Computed values

| Formula | Space group | Case | Functional | net μ_spin per cell [μB] | Largest single-site spin moment (m_max) [μB] |
|---|---|---|---|---|---|
| wolframite-type ScTaO4 | P2/c | Zn substituting for Sc, 1 in 4 | r2SCAN+rVV10 | 1 | 0.131 |